DFT results

With TPSS, we obtain for tetragonal Mg2 Na1 Rb1 Sb2 (P4mm) (remark: doubtful) a reciprocal of the direction-averaged inverse hole effective mass of 0.518 mₑ.
With DFT-PBEsol, we obtain for monoclinic Cd3 Nb2 O8 (C2/m) a reciprocal of the direction-averaged inverse hole effective mass of 1.983 mₑ, a Hill-averaged shear modulus GH of 33.19 GPa, a Young's modulus (Voigt–Reuss–Hill average) of 90.18 GPa, a Poisson's ratio from the Hill-averaged bulk and shear moduli of 0.358 and a longitudinal wave speed cL in a polycrystal of 5.063 km/s.
With DFT (r2SCAN), we obtain for cubic Bi1 Br3 Sr3 (Pm-3m) a reciprocal of the direction-averaged inverse hole effective mass of 0.336 mₑ.
Calculations on monoclinic Cs3 I12 Pb4 Rb1 (Pm) with DFT (r2SCAN) (remark: doubtful) yield a reciprocal of the direction-averaged inverse hole effective mass of 0.962 mₑ.
With DFT-PBEsol, we obtain for AlNbO4 (F-43m) (remark: doubtful) a reciprocal of the direction-averaged inverse hole effective mass of 2.322 mₑ.
With PBEsol+D3, we obtain for K2NaSbO4 (I-4) (remark: doubtful) a reciprocal of the direction-averaged inverse hole effective mass of 6.808 mₑ.
Calculations on hexagonal Ca1 O1 Sr1 Te1 (P63mc) with DFT (r2SCAN) yield a reciprocal of the direction-averaged inverse hole effective mass of 0.752 mₑ.
Calculations on tetragonal Cu2 Mg1 Se4 Si1 (I-42m) with PBEsol+D3(BJ)-ATM yield a reciprocal of the direction-averaged inverse hole effective mass of 0.329 mₑ, a Hill-averaged shear modulus GH of 23.38 GPa, a Young's modulus (Voigt–Reuss–Hill average) of 63.42 GPa, an elastic constant C11 of 95.65 GPa, an elastic constant C12 of 68.67 GPa and an elastic constant C13 of 62.29 GPa.